compound, space group, method, result
HNaS, P2_1/m, DFT-r2SCAN, elastic constant (C11) 37.1 GPa; elastic constant (C12) 17.8 GPa; elastic constant (C13) 10.8 GPa; elastic constant (C22) 37.7 GPa; elastic constant (C23) 17.1 GPa; elastic constant (C33) 40.7 GPa
GeSi3Zr4, Pm, DFT-r2SCAN, interband ε2 (0.5 eV) 63; interband ε2 (0.75 eV) 50; interband ε2 (1 eV) 37; interband ε2 (1.25 eV) 31; interband ε2 (1.5 eV) 26; interband ε2 (2 eV) 18
Ga2MgO6Ti, R3, r²SCAN shifted to the HSE06 gap, onset of direct absorption at 1 per μm 5.21 eV; computed onset above band gap 0.11 eV; onset of direct absorption at 10 per μm 5.29 eV; direct absorption at 589 nm 0.00 per μm; efficiency of an ideal solar cell 0.5 μm thick by direct absorption 0.0 %
Ba2Mg12Si7, P-6, DFT-r2SCAN, bulk modulus 54 GPa
BiNO5Pb, Cm, r²SCAN+rVV10, gap slope with pressure -109 meV/GPa; computed gap slope with log volume 5.77 eV; computed least direct gap slope with log volume 5.77 eV; hydrostatic bulk modulus 52.9 GPa
K2CdI2Br2, Ama2, r²SCAN+rVV10, "electrons per atom (filled shells, K 3p) 6.0; band centre from the valence band top (filled shells, K 3p) -12.30 eV; electrons per atom (filled shells, Cd 4d) 10; band centre from the valence band top (filled shells, Cd 4d) -7.18 eV; electrons per atom (filled shells, I 5p) 5.6; band centre from the valence band top (filled shells, I 5p) -0.74 eV"
Ag5Ga3, Pmm2, DFT-r2SCAN, unscreened plasma energy of free electrons 7.34 eV; least unscreened plasma energy over polarisations 6.91 eV; lowest plasmon 9.42 eV; plasmonic quality −ε1/ε2 at 633 nm 1.5; sunlight absorbed by an opaque piece 19 %; daylight through a 10 nm film 22 %
Br4Cl3Nb3S, P3m1, DFT-HSE06, computed band gap 1.71 eV
Er-211 (BaCuEr2O5), -, r²SCAN+U, mean Bader charge (Ba) 1.54 e; mean Bader charge (Er) 2.15 e; mean Bader charge (Cu) 1.07 e; mean Bader charge (O) -1.38 e
GaSc2, P6_3/mmc, DFT-r2SCAN, bulk modulus 77 GPa
Ag9La11Rh4, Cmmm, DFT-r2SCAN, plasma frequency 2.26 eV; rms Fermi velocity 2.30 ×10⁵ m/s; resistivity times mean free path 24.9 ×10⁻¹⁶ Ω m²; lowest plasma frequency 1.72 eV; highest plasma frequency 2.86 eV; resistivity times mean free path along best axis 15.9 ×10⁻¹⁶ Ω m²
Ir4MgTiZn2, P4/mmm, DFT-r2SCAN, reflectance (450 nm) 54 %; reflectance (550 nm) 53 %; reflectance (633 nm) 48 %; reflectance (650 nm) 48 %